Simulation summary

HSE06 on r2SCAN geometries run on a-InZnO (In:Zn = 1:2), O atom (bonded to 4 Zn at 1.90 to 2.12 Å), quenched sample no. 4, free of defects (remark: such values missed their lab check; a learned potential made the glass) finished: ¹⁷O QCC (C_Q) = -3.09 MHz
HSE06 on r2SCAN geometries run on a-InGaZnO4 obtained at a quenching rate of 3 K ps⁻¹, O atom (bonded to 2 In and 1 Zn at 1.94 to 2.11 Å), quenched sample no. 6, free of defects (remark: such values missed their lab check; a learned potential made the glass) finished: ¹⁷O QCC (C_Q) = 5.70 MHz
HSE06 on r2SCAN geometries run on a-GaZnO (Ga:Zn = 1:5), O atom (neighbours Ga at 1.80 Å (which has 3 O), Zn at 2.06 Å (4 O), Zn at 2.11 Å (4 O), Zn at 2.16 Å (4 O); 2.41 Å from the defect) at an O vacancy (charge +2; the missing O was bonded to 2 Ga and 1 Zn; nearest metals Ga at 1.9 Å, Zn at 2.2 Å, Zn at 3.3 Å, Zn at 3.5 Å and Zn at 3.5 Å) (remark: such values missed their lab check; a learned potential made the glass; includes a lasting rearrangement of the glass) finished: ¹⁷O QCC (C_Q) = 4.93 MHz, asymmetry parameter of the nuclear quadrupole interaction = 0.57
DFT (r2SCAN) run on a-GaZnO (Ga:Zn = 1:1), O atom (bonded to 2 Ga and 2 Zn at 1.89 to 2.11 Å), quenched sample no. 7, free of defects (remark: such values missed their lab check; a learned potential made the glass) finished: ¹⁷O QCC (C_Q) = 2.63 MHz, asymmetry parameter of the nuclear quadrupole interaction = 0.33
LAK on r2SCAN geometries run on amorphous 3:2:1 indium-gallium-zinc oxide, O atom (bonded to 2 In and 1 Ga; 2.43 Å from the defect) at an O vacancy holding two H (charge 0; as two H on metals; the missing O was bonded to 2 In and 2 Ga; nearest metals Ga at 1.6 Å, Ga at 1.9 Å, In at 2.9 Å, In at 3.4 Å and In at 3.5 Å) (remark: such values missed their lab check; a learned potential made the glass; includes a lasting rearrangement of the glass) finished: ¹⁷O QCC (C_Q) = 5.51 MHz
DFT (r2SCAN) run on amorphous 1:4:1 indium-gallium-zinc oxide, O atom (bonded to 1 In and 3 Ga at 1.95 to 2.30 Å), quenched sample no. 5, free of defects (remark: such values missed their lab check; a learned potential made the glass) finished: ¹⁷O QCC (C_Q) = 2.11 MHz, asymmetry parameter of the nuclear quadrupole interaction = 0.50
LAK on r2SCAN geometries run on a-InGaO (In:Ga = 2:1), O atom (neighbours Ga at 1.84 Å (which has 4 O), In at 2.12 Å (6 O), In at 2.15 Å (5 O); 3.04 Å from the defect) at interstitial H (charge -1; as H on metal; nearest metals In at 1.7 Å, In at 2.7 Å, In at 2.9 Å, In at 3.3 Å and In at 3.4 Å) (remark: such values missed their lab check; a learned potential made the glass; usually not the lowest form at this charge; includes a lasting rearrangement of the glass) finished: ¹⁷O QCC (C_Q) = 4.51 MHz, asymmetry parameter of the nuclear quadrupole interaction = 0.52
LAK on r2SCAN geometries run on amorphous 2:3:1 indium-gallium-zinc oxide, O atom (bonded to 1 In and 2 Ga; 2.03 Å from the defect) at interstitial H (charge -1; as a hydroxyl; nearest metals In at 2.6 Å, Ga at 2.8 Å, In at 2.9 Å, Ga at 3.0 Å and In at 3.1 Å) (remark: such values missed their lab check; a learned potential made the glass; metals trap two of the electrons, and in HSE06 such forms are almost never as stable as charge +1; includes a lasting rearrangement of the glass) finished: ¹⁷O QCC (C_Q) = 4.28 MHz